compound, system, method, sodium vacancy migration energy for three-dimensional diffusion [eV]
tetragonal Na3SbS4, "ion: Na, by: vacancy, directions: 3", "r²SCAN (on a learned potential's structures, which DFT didn't relax again where its forces were small, with any size correction from that potential's own relaxations)", 0.15